{"compound": "O3PdSr", "space_group": "P6322", "method": "GGA-PBEsol", "bulk elastic modulus [GPa]": 99}